First-principles data

Calculations on Sr+Si co-substituted rocksalt AlN (cation-site fractions: 4.17% Sr, 4.17% Si) (stress-free, one quasi-random Al44Sr2Si2N48 cell) with r²SCAN+rVV10 yield a Bader charge of Al (average) of 2.54 e, a Bader charge of Si (average) of 3.12 e, a Bader charge of Sr (average) of 1.35 e and a Bader charge of N (average) of -2.51 e.

With r²SCAN+rVV10, we obtain for antipolar Pbca ZrO$_{2}$:Al (Al on 6.25% of cation sites, compensating O vacancies on 1.56% of O sites), adjacent cation planes normal to b of the polar phase filled with dopant in turn (stress-free, Zr30Al2O63 cell) a Bader charge of Al (average) of 2.59 e, a Bader charge of Zr (average) of 2.69 e and a Bader charge of O (average) of -1.36 e.

With r²SCAN+rVV10, we obtain for Al,Ta co-doped antipolar orthorhombic Pbca HfO$_{2}$ with 6.25% Al and 6.25% Ta on the cation sites (clamped to the polar phase's (001) plane at 0% biaxial strain, in its own lowest orientation, one quasi-random Hf28Al2Ta2O64 cell) a Bader charge of Al (average) of 2.60 e, a Bader charge of Hf (average) of 2.73 e, a Bader charge of Ta (average) of 3.04 e and a Bader charge of O (average) of -1.37 e.